First-principles data

r2SCAN on HSE06 geometries gives substitutional sulfur in Si (charge +1, spin 1/2, about C3v symmetry, nucleus: S with 4 Si at 2.42 to 2.46 Å, part of the defect, 2.45 Å from the atom with the most spin) (remark: the isotropic part lacks core polarization) an isotropic ³³S hyperfine coupling a of 308 MHz and an axial ³³S hyperfine coupling b (A∥ = a + 2b) of 0.32 MHz.